Calculated properties

| compound | system | method | remark | Fermi contact coupling A_iso of ¹⁷O [MHz] | principal ¹⁷O hyperfine coupling constant of smallest magnitude [MHz] | ¹⁷O hyperfine principal value (intermediate in magnitude) [MHz] | principal ¹⁷O HFCC (largest in magnitude) [MHz] |
|---|---|---|---|---|---|---|---|
| amorphous-phase InGaZnO₄ | O atom (neighbours Ga at 1.86 Å (which has 3 O), Zn at 1.93 Å (4 O), In at 2.07 Å (6 O); 3.41 Å from the defect) at an O vacancy holding one H (charge 0; as H on metal; the missing O was bonded to 1 In, 1 Ga and 1 Zn; nearest metals Ga at 1.9 Å, Zn at 1.9 Å, In at 2.5 Å, Ga at 2.6 Å and In at 2.9 Å) | LAK on r²SCAN geometries | not checked against measurements; a learned potential made the glass; it may ionize in a larger cell; this form is never the stable one in HSE06 | -32.6 | -20.3 | -20.7 | -56.9 |